DFT results

Compound; Symmetry; Theory; Volume [Å³ per atom]
ScTiN2; R-3m; r2SCAN; 10.3
Sc3Mg2Tc; P-3m1; revTPSS; 19.9
monoclinic Sr5W3O14; Cc, monoclinic; HSE06; 14.4
tetragonal V3Se; I-42m, tetragonal; r2SCAN; 13.6
CaTi4O9; P4/n; r2SCAN; 12.2
tetragonal Sr2MnHfO6; I4/m, tetragonal; r²SCAN+U; 12.3
orthorhombic Ti2BN; Cmcm, orthorhombic; r2SCAN; 10.1
Nd3UO6Cl3; P63/m; r²SCAN+rVV10; 16.1
HfTa2N; P4/nmm; r2SCAN; 15.1
K2SiN2; Ibam; r2SCAN; 16.4
double perovskite Sr2CuIrO6; -; r2SCAN; 12.3
ZnFe2Sb2O8(OH)2; P21/c; r²SCAN+U; 12.0